Calculated properties

| compound | symmetry | case | functional | surface energy γ [J m-2] |
|---|---|---|---|---|
| (1 1 1)-oriented cubic Ni3In surface | Pm-3m | slab thickness = 6.5 Å | DFT (PBE) | 1.3 |